DFT results

compound & space group & case & functional & remark & result \\
\hline
Lu$_{6}$Ir$_{7}$Ga$_{16}$ & Fm$\bar{3}$m & - & r²SCAN & - & magnetization M 0.0 μB per atom \\
(001) W$_{5}$O$_{12}$F$_{6}$ surface & P1 & - & r2SCAN+rVV10 & may be polar & E$_{surf}$ 0.5 J/m² \\
(110) LiMgPdSn-type TiFeCoAl surface & - & spin-restricted & r²SCAN & - & E$_{surf}$ 3.0 J/m² \\
Zn$_{4}$GaAl$_{5}$Se$_{12}$ & P1 & - & r2SCAN+rVV10 & - & theoretical E$_{gap}$ 2.8 eV \\
CdS$_{2}$ & Pbca & - & HSE06 & - & theoretical direct band gap 2.22 eV; theoretical E$_{gap}$ with SO coupling 2.07 eV \\
Nb$_{4}$AlC$_{2}$ & P6$_{3}$/mmc & - & r²SCAN & - & theoretical density 6.98 g/cm3; signed distance to the hull of all other phases (positive above) -5 meV atom⁻¹; cohesive energy 6.97 eV atom⁻¹; DOS at the Fermi level 0.25 per eV per atom \\
KMgSb & P4/nmm & - & r²SCAN & - & shear elastic modulus 16 GPa; Young's modulus 40 GPa \\
Sm$_{3}$AlO$_{6}$ & R$\bar{3}$ & - & r2SCAN+rVV10 & - & bulk modulus K 159 GPa \\
zirconium pyroarsenate & P2$_{1}$/c & helium interstitial (He$_{\mathrm{i}}$) & r²SCAN & in a cell of 40 atoms & binding energy (BE) of one additional He atom -0.08 eV; ΔV on adding one He atom 5.6 Å^3 \\
GdHg$_{7}$Zn$_{8}$PSe$_{8}$S$_{7}$ & Cm & - & r2SCAN+rVV10 & - & E$_{form}$ -0.6 eV atom⁻¹ \\
hcp Mg & P63/mmc & - & r²SCAN & - & E$_{form}$ 0.0 eV atom⁻¹ \\
NaSr3Fe8As8 & C2/m & (11-1) surface & r²SCAN & - & E$_{surf}$ 0.7 J/m² \\